Calculated properties

ordered Ba0.5Sr0.5TiO3 [P4/mmm]
functional: G0W0@r²SCAN (with r²SCAN's spin-orbit coupling added)
computed least direct gap by G0W0 with spin-orbit coupling: 3.68 eV
computed excess of the least direct gap over the band gap by G0W0 with spin-orbit coupling: 0.24 eV

Mg2Ga2O5 [Ima2]
functional: G0W0@r²SCAN (with r²SCAN's spin-orbit coupling added)
computed least direct gap by G0W0 with spin-orbit coupling: 4.68 eV
computed excess of the least direct gap over the band gap by G0W0 with spin-orbit coupling: 0.00 eV

SrAgTeF [P4/nmm]
functional: G0W0@r²SCAN (with r²SCAN's spin-orbit coupling added)
computed least direct gap by G0W0 with spin-orbit coupling: 2.38 eV
computed excess of the least direct gap over the band gap by G0W0 with spin-orbit coupling: 0.00 eV

ordered Mg0.4Cd0.2Zn0.4Te [I-4m2]
functional: G0W0@r²SCAN (with r²SCAN's spin-orbit coupling added)
computed least direct gap by G0W0 with spin-orbit coupling: 2.45 eV
computed excess of the least direct gap over the band gap by G0W0 with spin-orbit coupling: 0.00 eV

Hg3In2S6 [R3]
functional: G0W0@r²SCAN (with r²SCAN's spin-orbit coupling added)
computed least direct gap by G0W0 with spin-orbit coupling: 1.60 eV
computed excess of the least direct gap over the band gap by G0W0 with spin-orbit coupling: 0.00 eV

Rb2RuONBr5 [Pnma]
functional: G0W0@r²SCAN (with r²SCAN's spin-orbit coupling added)
computed least direct gap by G0W0 with spin-orbit coupling: 3.61 eV
computed excess of the least direct gap over the band gap by G0W0 with spin-orbit coupling: 0.00 eV

ordered Mg0.2Hg0.4Cd0.4Te [I-4m2]
functional: G0W0@r²SCAN (with r²SCAN's spin-orbit coupling added)
computed least direct gap by G0W0 with spin-orbit coupling: 0.94 eV
computed excess of the least direct gap over the band gap by G0W0 with spin-orbit coupling: 0.00 eV

BiZrO4 [P-1]
functional: G0W0@r²SCAN (with r²SCAN's spin-orbit coupling added)
computed least direct gap by G0W0 with spin-orbit coupling: 2.34 eV
computed excess of the least direct gap over the band gap by G0W0 with spin-orbit coupling: 0.00 eV

Zn3BeS4 [I-42m]
functional: G0W0@r²SCAN (with r²SCAN's spin-orbit coupling added)
computed least direct gap by G0W0 with spin-orbit coupling: 4.39 eV
computed excess of the least direct gap over the band gap by G0W0 with spin-orbit coupling: 0.00 eV

Zr3GeO8 [I-42m]
functional: G0W0@r²SCAN (with r²SCAN's spin-orbit coupling added)
computed least direct gap by G0W0 with spin-orbit coupling: 6.33 eV
computed excess of the least direct gap over the band gap by G0W0 with spin-orbit coupling: 0.18 eV

Mg2ZnSe2S [Cmc2_1]
functional: G0W0@r²SCAN (with r²SCAN's spin-orbit coupling added)
computed least direct gap by G0W0 with spin-orbit coupling: 4.24 eV
computed excess of the least direct gap over the band gap by G0W0 with spin-orbit coupling: 0.00 eV

NaGaTe2 [I4/mcm]
functional: G0W0@r²SCAN (with r²SCAN's spin-orbit coupling added)
computed least direct gap by G0W0 with spin-orbit coupling: 1.47 eV
computed excess of the least direct gap over the band gap by G0W0 with spin-orbit coupling: 0.30 eV

Hg2GeSiP4 [I-4]
functional: G0W0@r²SCAN (with r²SCAN's spin-orbit coupling added)
computed least direct gap by G0W0 with spin-orbit coupling: 1.38 eV
computed excess of the least direct gap over the band gap by G0W0 with spin-orbit coupling: 0.00 eV

ZnHfN2 [Pna21]
functional: G0W0@r²SCAN (with r²SCAN's spin-orbit coupling added)
computed least direct gap by G0W0 with spin-orbit coupling: 4.28 eV
computed excess of the least direct gap over the band gap by G0W0 with spin-orbit coupling: 0.57 eV

MgGa2GeN4 [Pmn21]
functional: G0W0@r²SCAN (with r²SCAN's spin-orbit coupling added)
computed least direct gap by G0W0 with spin-orbit coupling: 3.99 eV
computed excess of the least direct gap over the band gap by G0W0 with spin-orbit coupling: 0.00 eV

Ga4GeSb2Te [I-42m]
functional: G0W0@r²SCAN (with r²SCAN's spin-orbit coupling added)
computed least direct gap by G0W0 with spin-orbit coupling: 0.61 eV
computed excess of the least direct gap over the band gap by G0W0 with spin-orbit coupling: 0.00 eV

GaSiTe [R-3m]
functional: G0W0@r²SCAN (with r²SCAN's spin-orbit coupling added)
computed least direct gap by G0W0 with spin-orbit coupling: 1.84 eV
computed excess of the least direct gap over the band gap by G0W0 with spin-orbit coupling: 0.45 eV

AgZn2InS4 [I-42m]
functional: G0W0@r²SCAN (with r²SCAN's spin-orbit coupling added)
computed least direct gap by G0W0 with spin-orbit coupling: 2.30 eV
computed excess of the least direct gap over the band gap by G0W0 with spin-orbit coupling: 0.00 eV

SnP2O6 [Pbca]
functional: G0W0@r²SCAN (with r²SCAN's spin-orbit coupling added)
computed least direct gap by G0W0 with spin-orbit coupling: 6.40 eV
computed excess of the least direct gap over the band gap by G0W0 with spin-orbit coupling: 0.00 eV

ZnGeAsP [I212121]
functional: G0W0@r²SCAN (with r²SCAN's spin-orbit coupling added)
computed least direct gap by G0W0 with spin-orbit coupling: 1.63 eV
computed excess of the least direct gap over the band gap by G0W0 with spin-orbit coupling: 0.00 eV

Mg3In2Se6 [R-3m]
functional: G0W0@r²SCAN (with r²SCAN's spin-orbit coupling added)
computed least direct gap by G0W0 with spin-orbit coupling: 1.95 eV
computed excess of the least direct gap over the band gap by G0W0 with spin-orbit coupling: 0.00 eV

NaCl-type SrSe
functional: G0W0@r²SCAN (with r²SCAN's spin-orbit coupling added)
computed least direct gap by G0W0 with spin-orbit coupling: 4.52 eV
computed excess of the least direct gap over the band gap by G0W0 with spin-orbit coupling: 0.64 eV

Rb2Ba6Sb5HO [I4/mcm]
functional: G0W0@r²SCAN (with r²SCAN's spin-orbit coupling added)
computed least direct gap by G0W0 with spin-orbit coupling: 1.95 eV
computed excess of the least direct gap over the band gap by G0W0 with spin-orbit coupling: 0.11 eV

BaGeO3 [P2_12_12_1]
functional: G0W0@r²SCAN (with r²SCAN's spin-orbit coupling added)
computed least direct gap by G0W0 with spin-orbit coupling: 6.50 eV
computed excess of the least direct gap over the band gap by G0W0 with spin-orbit coupling: 0.09 eV

LiVOF4 [P-1]
functional: G0W0@r²SCAN
computed least direct gap by G0W0 with spin-orbit coupling: 3.63 eV
computed excess of the least direct gap over the band gap by G0W0 with spin-orbit coupling: 0.00 eV

BaGa2As2 [P2_1/c]
functional: G0W0@r²SCAN (with r²SCAN's spin-orbit coupling added)
computed least direct gap by G0W0 with spin-orbit coupling: 1.96 eV
computed excess of the least direct gap over the band gap by G0W0 with spin-orbit coupling: 0.15 eV

ZrSnO4 [P2/c]
functional: G0W0@r²SCAN (with r²SCAN's spin-orbit coupling added)
computed least direct gap by G0W0 with spin-orbit coupling: 5.85 eV
computed excess of the least direct gap over the band gap by G0W0 with spin-orbit coupling: 0.11 eV

AgZn2AlTe4 [I-4]
functional: G0W0@r²SCAN (with r²SCAN's spin-orbit coupling added)
computed least direct gap by G0W0 with spin-orbit coupling: 1.92 eV
computed excess of the least direct gap over the band gap by G0W0 with spin-orbit coupling: 0.00 eV

Bi3SbS6 [P2_1/m]
functional: G0W0@r²SCAN (with r²SCAN's spin-orbit coupling added)
computed least direct gap by G0W0 with spin-orbit coupling: 1.60 eV
computed excess of the least direct gap over the band gap by G0W0 with spin-orbit coupling: 0.05 eV

ε-Bi2O3
functional: G0W0@r²SCAN (with r²SCAN's spin-orbit coupling added)
computed least direct gap by G0W0 with spin-orbit coupling: 3.54 eV
computed excess of the least direct gap over the band gap by G0W0 with spin-orbit coupling: 0.00 eV

wurtzite ZnS [P6_3mc]
functional: G0W0@r²SCAN (with r²SCAN's spin-orbit coupling added)
computed least direct gap by G0W0 with spin-orbit coupling: 3.75 eV
computed excess of the least direct gap over the band gap by G0W0 with spin-orbit coupling: 0.00 eV

Sr5Bi3N [I4/mcm]
functional: G0W0@r²SCAN (with r²SCAN's spin-orbit coupling added)
computed least direct gap by G0W0 with spin-orbit coupling: 1.02 eV
computed excess of the least direct gap over the band gap by G0W0 with spin-orbit coupling: 0.02 eV